With HSE, we obtain for Zn-site Cu in ordered Mg0.5Zn0.5Se (space group P6_3mc, No. 186) (12.5% Cu doping) (remark: doubtful: the run may have ended in a false, metastable or unconverged electronic or spin state) a theoretical max. energy gap near E_F of 2.229 eV, a theoretical HOMO-LUMO energy gap ΔE_HL of 0.000 eV, a net spin magnetization integrated over the cell of 0.000 μ_B and a highest spin moment of any atom of 0.000 μ_B.

Calculations on a neutral Al antisite on the In site in ordered In0.25Ga0.25Al0.5N (space group P-42m, No. 111) (supercell size: 32 atoms) with HSE06@PBE yield a theoretical max. energy gap near E_F of 3.043 eV and a theoretical HOMO-LUMO energy gap ΔE_HL of 3.043 eV.

With PBE0, we obtain for Mg2SnS3 (space group P-3m1, No. 164) a theoretical max. energy gap near E_F of 2.177 eV and a theoretical HOMO-LUMO energy gap ΔE_HL of 2.177 eV.

Calculations on iron trigallide (FeGa3) (space group P4_2/mnm, No. 136) with GGA-PBE yield a theoretical max. energy gap near E_F of 0.447 eV and a theoretical HOMO-LUMO energy gap ΔE_HL of 0.447 eV.

Calculations on Pb substituting for Li in LiAgF2 (space group I-42d) (1 in 8) with GGA-PBE yield a theoretical max. energy gap near E_F of 1.515 eV and a theoretical HOMO-LUMO energy gap ΔE_HL of 0.000 eV.

Calculations on Se-site Sb in MoSeTe (space group P-6m2, No. 187) (site fraction 1/8) with DFT-LDA yield a theoretical max. energy gap near E_F of 0.267 eV and a theoretical HOMO-LUMO energy gap ΔE_HL of 0.000 eV.

With PBE0, we obtain for C-site As (next to 1 Si) in HfSiC2 (space group P3m1, No. 156) (site fraction 1/16) (remark: doubtful) a theoretical max. energy gap near E_F of 1.069 eV.

Calculations on Ge-site P in GeSi5 (space group Cmc2_1, No. 36) (25% P doping) with MS2 yield a theoretical max. energy gap near E_F of 0.389 eV and a theoretical HOMO-LUMO energy gap ΔE_HL of 0.000 eV.

Calculations on the neutral O interstitial in ordered Al0.75In0.25N (space group P-43m, No. 215) (supercell size: 32 atoms) with GGA-PBE yield a theoretical max. energy gap near E_F of 1.824 eV and a theoretical HOMO-LUMO energy gap ΔE_HL of 1.824 eV.

With GGA-PBEsol, we obtain for InScAlN3 (space group P3m1, No. 156) a theoretical max. energy gap near E_F of 1.649 eV and a theoretical HOMO-LUMO energy gap ΔE_HL of 1.649 eV.

Calculations on ordered Hf0.25Zr0.5Ti0.25O2 (space group P2, No. 3) with HSE yield a theoretical max. energy gap near E_F of 4.607 eV and a theoretical HOMO-LUMO energy gap ΔE_HL of 4.607 eV.

With r²SCAN, we obtain for CsAgO (space group I4/mmm) a theoretical max. energy gap near E_F of 1.830 eV and a theoretical HOMO-LUMO energy gap ΔE_HL of 1.830 eV.

Experimentally, undoped SiO2 (quartz, P3121) has a band gap of 9.0 eV (approximate). Calculations on a neutral vacancy on the O sublattice (site 8 of 8) in silica (SiO2) (space group P1, No. 1) (supercell size: 24 atoms) with GGA-PBE yield a theoretical max. energy gap near E_F of 4.629 eV and a theoretical HOMO-LUMO energy gap ΔE_HL of 4.629 eV.

With PBE0, we obtain for a neutral Al antisite on the Sc site (site 2 of 2) in ordered Sc0.75Al0.25N (space group C2/m, No. 12) (supercell size: 32 atoms) a theoretical max. energy gap near E_F of 2.260 eV and a theoretical HOMO-LUMO energy gap ΔE_HL of 2.260 eV.

Calculations on Mg substituting for Al in Al4Sb2AsP (space group P-42m) (1 in 16) with GGA-PBE yield a theoretical max. energy gap near E_F of 0.419 eV and a theoretical HOMO-LUMO energy gap ΔE_HL of 0.000 eV.

Calculations on N-site C (site 2 of 6) in InAl2N3 (space group Cm, No. 8) (site fraction 1/18) with PBE0+D3(BJ) (remark: doubtful) yield a theoretical max. energy gap near E_F of 1.850 eV and a theoretical HOMO-LUMO energy gap ΔE_HL of 1.850 eV.

Calculations on a freestanding sheet of Bi3Sb3Se4Te5 with LAK yield a theoretical max. energy gap near E_F of 1.116 eV and a theoretical HOMO-LUMO energy gap ΔE_HL of 1.116 eV.

With r2SCAN+D3(BJ), we obtain for a neutral vacancy on the P sublattice (site 2 of 5) in ordered Ga0.2Al0.8P (space group Cm, No. 8) (supercell size: 30 atoms) a theoretical max. energy gap near E_F of 0.957 eV and a theoretical HOMO-LUMO energy gap ΔE_HL of 0.000 eV.

Calculations on Ge-site Sn in ordered Ge0.5Si0.5O2 (space group Cmmm, No. 65) (site fraction 1/4) with revPBE yield a theoretical max. energy gap near E_F of 2.289 eV and a theoretical HOMO-LUMO energy gap ΔE_HL of 2.289 eV.

In experiments on BaTiO3 (P4mm), the band gap is 3.3 eV (n-type). Calculations on a neutral vacancy on the Ba sublattice in barium titanate (BaTiO3) (space group Pm, No. 6) (supercell size: 30 atoms) with HSE yield a theoretical max. energy gap near E_F of 2.314 eV, a theoretical HOMO-LUMO energy gap ΔE_HL of 0.344 eV, a net spin magnetization integrated over the cell of 2 μ_B and a highest spin moment of any atom of 0.413 μ_B.

As measured, ZrO2 (P42/nmc) has a band gap of 5.8 eV (tetragonal). Calculations on t-zirconia with HSE06@PBE yield a theoretical max. energy gap near E_F of 6.096 eV and a theoretical HOMO-LUMO energy gap ΔE_HL of 6.096 eV.

With HSE, we obtain for ordered Sn0.5Si0.5SSe (space group C2, No. 5) a theoretical max. energy gap near E_F of 2.606 eV and a theoretical HOMO-LUMO energy gap ΔE_HL of 2.606 eV.

Calculations on La4MgOS6 (space group P6_3mc, No. 186) with HSE yield a theoretical max. energy gap near E_F of 3.866 eV and a theoretical HOMO-LUMO energy gap ΔE_HL of 3.866 eV.

Experimentally, undoped Cr2O3 (eskolaite, R-3c) has a band gap of 3.5 eV. Calculations on a neutral vacancy on the Cr sublattice in eskolaite (chromia) (supercell size: 40 atoms) with r²SCAN yield a theoretical max. energy gap near E_F of 1.632 eV and a theoretical HOMO-LUMO energy gap ΔE_HL of 0.321 eV.